First-principles data

* orthorhombic Cs$_2$ZnSiO$_4$ (Cmc2$_1$, No. 36): r²SCAN mean Bader basin volume V$_{Bader}$ of Cs 33.3 Å3, mean Bader basin volume V$_{Bader}$ of Zn 10.9 Å3, mean Bader basin volume V$_{Bader}$ of Si 2.9 Å3, mean Bader basin volume V$_{Bader}$ of O 16.9 Å3
* orthorhombic ScPtGa$_2$ (Cmcm, No. 63): r²SCAN elastic modulus c$_{44}$ 72.4 GPa, elastic modulus c$_{55}$ 88.7 GPa, elastic modulus c$_{66}$ 45.4 GPa